tetragonal C2 Cu1 Ni1 Y2 in I4/mmm
functional: PBEsol
formation energy: -0.21 eV/atom

tetragonal As2 Ni4 Zr1 in P4_2/mnm
functional: r2SCAN
density: 8.58 g/cc
signed distance to the hull of all other phases (positive above): -14 meV per atom
cohesive energy of the solid: 4.86 eV/atom
DOS at the Fermi level: 0.74 per eV per atom

MgZnGa4Te8 in P-4
functional: HSE06
calculated direct band gap: 1.99 eV
calculated E_g (with SOC): 1.67 eV

cubic Hf7 N8 in Fm-3m
functional: r2SCAN
shear modulus: 180 GPa
elastic modulus (E): 436 GPa

tetragonal Hf3 La2 Te2 in I4/mmm
functional: r2SCAN
bulk modulus B_0: 73 GPa

cubic Cu3 La3 Sb4(411) in I-43d
functional: r2SCAN
remark: may be polar
surface energy γ: 1.07 J/m^2

hexagonal La2 Os3 Rh1 in P6_3/mmc
functional: r2SCAN
formation energy: -0.24 eV/atom

trigonal Al1 In1 O6 W1 in P321
functional: HSE06
calculated direct band gap: 4.20 eV